Calculated properties

We ran DFT (r2SCAN) on perovskite CdSnO3 and found that its length of lattice vector a is 5.616 angstrom, its b-axis length is 7.921 angstrom, its lattice constant c is 5.491 angstrom, its theoretical density is 7.591 g/cm3, its nearest-neighbor distance averaged over all atoms is 2.106 angstrom and its mean bond length at the Sn site for 6-fold coordination is 2.073 angstrom. In experiments on it, a = 7.8 Å (distorted perovskite, pseudocubic cell, on the paper's own axes) and the density is 7.615 g/cm³ (perovskite type, X-ray cell volume). When an I-on-Te substitution in Nb2Te (space group P4/nmm) (1 in 8) is calculated with r2SCAN+D3(BJ), the length of lattice vector a is 3.473 angstrom, the lattice constant c is 10.69 angstrom, the doped-site bond distance d_avg, averaged over the 5 nearest neighbours is 2.939 angstrom and the change in cell volume per atom is 0.807 %.